hybrid DFT (HSE06) run on Y3LuZn2In2 in I4mm finished: volume = 24.4 Å³ per atom